Al5N4As [I-4, tetragonal] / DFT (PBEsol) / minimum optical phonon frequency ω_min at the Γ point (imaginary modes negative): 193.0 1/cm / one-third of the trace of the high-frequency dielectric tensor: 6.333 / long-wavelength index of refraction (isotropic average): 2.517
ordered Zr0.5Hf0.5O2 [P-4m2, tetragonal], biaxial ε_∥ = +2%, (001) plane / PET-OMat-S (machine-learned potential) / minimum optical phonon frequency ω_min at the Γ point (imaginary modes negative): -31.54 1/cm
In2AlAs3 [P3m1, trigonal] / PET-MAD-S 1.6+D3(BJ) (machine-learned potential) / minimum optical phonon frequency ω_min at the Γ point (imaginary modes negative): 41.42 1/cm
SnPb3S4 [Cmmm, orthorhombic] / DFT (PBEsol) / minimum optical phonon frequency ω_min at the Γ point (imaginary modes negative): -38.23 1/cm
GaB3N2P2 [Pmm2] / PET-OMAD-S+D3(BJ) (machine-learned potential) / minimum optical phonon frequency ω_min at the Γ point (imaginary modes negative): -136.6 1/cm
titania [P42/nmc, tetragonal], using the ZrO2 cell parameters / DFT (PBEsol) (remark: doubtful) / minimum optical phonon frequency ω_min at the Γ point (imaginary modes negative): -129.1 1/cm
Ti12Zn2TlSn [P-6m2, hexagonal] / MACE-MPA-0 (machine-learned potential) / minimum optical phonon frequency ω_min at the Γ point (imaginary modes negative): 68.83 1/cm
calcium difluoride [Fm-3m, cubic], [001]–[110] shear strain: +4.5% / revPBE / minimum optical phonon frequency ω_min at the Γ point (imaginary modes negative): 183.3 1/cm / one-third of the trace of the high-frequency dielectric tensor: 2.221 / long-wavelength index of refraction (isotropic average): 1.490; vs lab value: unstrained CaF2 (Fm-3m): electronic permittivity = 2.04, refractive index = 1.43 (mean index)